{"compound": "CuAsO4", "space_group": "C2/c", "method": "r2SCAN meta-GGA", "nearest-neighbour As–O distance [Å]": 1.70, "nearest-neighbour Cu–O distance [Å]": 1.82}